Calculated properties

According to optB86b-vdW, an antiparallel bilayer of HfSe2 sliding from AbC AcB to AbC BaC stacking (sites lettered from the bottom, anions in capitals) (remark: not checked against measurements) has a lattice constant (fixed at the lone layer's) of 3.728 Å, a change in the electrostatic potential step (vacuum above minus below) of -158.5 mV, a switchable 2D polarization (half the magnitude of the change in the vertical dipole per area) of 0.702 pC/m, a 2D elastic constant C11 of one layer of 73.1 N/m and a 2D elastic constant C12 of one layer of 13.6 N/m.

At the optB86b-vdW level, a bilayer of WSSe (Se-W-S from the bottom) on MoSSe (S-Mo-Se from the bottom) sliding from AbA BaB to AbA CbC stacking (sites lettered from the bottom, anions in capitals, strained to a common lattice) (remark: not checked against measurements) shows a lattice constant of 3.229 Å, a change in the electrostatic potential step (vacuum above minus below) of -4.3 mV and a switchable 2D polarization (half the magnitude of the change in the vertical dipole per area) of 0.019 pC/m.

At the DFT-LDA level, a 5-layer stack of WS2 in AbA CaC AbA CaC AcA stacking (sites lettered from the bottom, anions in capitals) (remark: not checked against measurements) shows a lattice constant (fixed at the lone layer's) of 3.131 Å, an electrostatic potential step (vacuum above minus below) of 79.7 mV and an out-of-plane 2D polarization (positive upward) of 0.706 pC/m.

According to rev-vdW-DF2, AbA-BcB-CbC-AcA-stacked 4-layer MoSe2 (sites lettered from the bottom, anions in capitals) (remark: not checked against measurements) has a lattice constant (fixed at the lone layer's) of 3.294 Å, an interlayer binding energy (per interface) of 22.74 meV/Å², an electrostatic potential step (vacuum above minus below) of 0.0 mV and an out-of-plane 2D polarization (positive upward) of 0.000 pC/m.

According to optB86b-vdW, a 5-layer stack of WSe2 in AbA CaC AbA BcB CaC stacking (sites lettered from the bottom, anions in capitals) (remark: not checked against measurements) has a lattice constant (fixed at the lone layer's) of 3.297 Å, an interlayer binding energy (per interface) of 24.83 meV/Å², an electrostatic potential step (vacuum above minus below) of -101.8 mV and an out-of-plane 2D polarization (positive upward) of -0.901 pC/m.

At the r²SCAN+rVV10 level, a 5-layer stack of BN in Ab Ba Ac Ba Ab stacking (sites lettered from the bottom, anions in capitals) shows a lattice constant (fixed at the lone layer's) of 2.498 Å.

At the rev-vdW-DF2 level, a 4-layer stack of InSe in AbbA BccB CaaC AbbA stacking (sites lettered from the bottom, anions in capitals) (remark: not checked against measurements) shows a lattice constant (fixed at the lone layer's) of 4.035 Å, an interlayer binding energy (per interface) of 15.87 meV/Å², an electrostatic potential step (vacuum above minus below) of -20.2 mV and an out-of-plane 2D polarization (positive upward) of -0.179 pC/m.

According to optB86b-vdW, a bilayer of α-In2Se3 (fourfold side up) on α-In2Se3 (fourfold side down) sliding from AbBcA BaCcB to AbBcA CbAaC stacking (at +4% biaxial strain, sites lettered from the bottom, anions in capitals) (remark: not checked against measurements) has a lattice constant (fixed at the lone layer's with this strain) of 4.209 Å, a 2D elastic constant C11 of one layer of 49.6 N/m and a 2D elastic constant C12 of one layer of 18.8 N/m.